compound & space group & case & method & result \\
\hline
tetragonal LaYV$_2$O$_8$ & I-4 & -2% (100) biaxial strain & GGA-PBEsol & static dielectric constant 18 \\
orthorhombic B$_4$PAs$_2$Sb & Pmm2 & +0.5% (100) biaxial strain & GGA-PBEsol & lowest optical phonon at the zone centre (negative if imaginary) 119.4 cm⁻¹; mean lattice thermal conductivity at 300 K 201.1 W/(m K); mean lattice thermal conductivity at 300 K with a single isotope of each element 233.3 W/(m K) \\
MgCuZn & Imma & - & WC & density of states within about 0.2 eV of the Fermi level 0.240 states/eV per atom \\
tetragonal NiCuSn$_4$ & P4/mmm & - & HSE & calculated band gap 0.0 eV \\
Ba3S2Se & P-3m1 & - & PET-MAD-S 1.6 (machine-learned potential) & formation energy -2.5 eV/atom \\
WGe2 & I4/mmm & +1.5% uniaxial strain along [100], other dimensions held & r²SCAN & mean distance to the nearest neighbour 2.673 Å; shortest distance from Ge to its first shell of neighbours 2.653 Å; longest distance from Ge to its first shell of neighbours 2.770 Å \\
TiCu3 & P4/mmm & - & PET-OMAD-S (machine-learned potential) & lowest optical phonon at the zone centre (negative if imaginary) 132.6 cm⁻¹ \\
monoclinic Al$_2$S$_2$Se & Cc & - & PBEsol+D3(BJ) & calculated smallest direct gap 2.790 eV \\